Calculations on the OH adsorbate layer on the Si termination of hexagonal MoSi₂(101̄1) (lateral cell area: 1.07 nm²) with RPBE//rev-vdW-DF2 (remark: not checked against measurements; the surface itself rearranges; a forced packing, past saturation) yield an average formation energy per adsorbate at a coverage of 17.8 nm⁻², relative to gas-phase H₂O and H₂ of -0.20 eV.
With r2SCAN+rVV10//rev-vdW-DF2, we obtain for CoSi₂(111)-Si surface carrying an atomic C adlayer (lateral cell area: 1.12 nm²) (remark: not checked against measurements; the surface itself rearranges) an average formation energy per adsorbate at a coverage of 0.9 nm⁻², relative to gas-phase CH₄ and H₂ of 3.01 eV, an average formation energy per adsorbate at a coverage of 9.9 nm⁻², relative to gas-phase CH₄ and H₂ of 2.61 eV and an average formation energy per adsorbate at a coverage of 13.5 nm⁻², relative to gas-phase CH₄ and H₂ of 2.73 eV.